DFT results

(10-1)-oriented HgIn4Te2Se surface (space group P2/m)
functional: r2SCAN+rVV10
surface energy per unit area: 0.4 J/m^2

(010)-oriented MnCo5Pt4 surface (space group P2_1/m)
functional: r2SCAN meta-GGA
surface energy per unit area: 1.7 J/m^2